Computed values

radium phosphide Ra3P4 (Fdd2)
functional: r²SCAN+rVV10
formation energy: -1.04 eV/atom

intermetallic Ta6Mo5Ni (Immm)
functional: r2SCAN
mean Bader charge (Ta): 0.65 e
mean Bader charge (Mo): -0.60 e
mean Bader charge (Ni): -0.88 e

SrCaZnSbAs (Cmc21)
functional: r²SCAN+rVV10
calculated least direct gap: 1.08 eV
calculated band gap with spin-orbit coupling: 0.35 eV

intermetallic YAg2 (Imma)
functional: r2SCAN
mean Bader charge (Y): 1.67 e
mean Bader charge (Ag): -0.84 e

KAg4F7 (Cm)
functional: HSE06
calculated band gap: 2.09 eV

intermetallic Pd2Pt5Ga (Pbam)
functional: r2SCAN
absorption of a small sphere in water (400 to 700 nm): 14 μm²/μm³
absorption of a small sphere in water (700 to 1350 nm): 2.8 μm²/μm³

HfP2S8 (C2/m)
functional: r²SCAN+rVV10
electron mass (at 11° from [101]): 0.42 m_e
electron mass (at 16° from [10−1]): 1.5 m_e
electron mass (along b): 4.9 m_e

WMo2Te2Se4 (P3m1)
functional: r²SCAN+rVV10 shifted to the HSE06 gap
refractive index at 589 nm (across c): 4.64
refractive index at 589 nm (along c): 3.56

Rh4Ir5 (Immm)
functional: r2SCAN
nearest neighbours (Ir–Ir): 2.69 Å
nearest neighbours (Rh–Ir): 2.69 Å

Ni2MnTe3 (C2/m)
functional: r2SCAN
electrons per atom (filled shells, Te 5p): 4.4
band centre from the Fermi level (filled shells, Te 5p): -3.49 eV

sodium barium technetium nitride NaBa2TcN4 (Pmmn)
functional: r2SCAN
distance to the next valence band: 0.14 eV

C24H24O2S6 (P-1)
functional: r²SCAN+rVV10
mean Bader basin volume (C): 9.4 Å³
mean Bader basin volume (H): 6.9 Å³
mean Bader basin volume (O): 20.2 Å³
mean Bader basin volume (S): 25.0 Å³

intermetallic W4Rh5Cu (Pmmm)
functional: r2SCAN
field gradient Vzz (Cu): 2.13 ×10²¹ V/m²
field gradient's asymmetry (Cu): 0.33
quadrupole coupling size (Cu): 11.3 MHz
highest NQR line (Cu): 5.76 MHz

Hf3PdPt2In2Al (Amm2)
functional: r2SCAN
permittivity at 633 nm (ε1): 11
permittivity at 633 nm (ε2): 27

Ni8B2As (C2/m)
functional: r2SCAN
volume: 10.0 Å³/atom

copper iron aluminum oxide CuFeAlO4 (P4122)
functional: r²SCAN+U
volume: 10.0 Å³/atom